According to r²SCAN+rVV10, a surface Cu atom (bonded to H and 9 Cu; level with the adsorbate-free surface's top heavy atom; one of 3 alike) beside the adsorbed product of the step EtSH → SEt* + H* (EtSH dissociates at a bond to H) on bare Cu(111) (coverage 1.14 per nm²) (remark: the product may have lower forms) has a bond length Cu-H of 1.73 Å, a shortest bond length Cu-Cu of 2.47 Å and a longest bond length Cu-Cu of 2.57 Å.